compound & symmetry & functional & computed VBM–CBM gap [eV] \\
\hline
YIn$_{3}$O$_{6}$ (yttrium indium oxide) & #146 & r2SCAN meta-GGA & 2.60 \\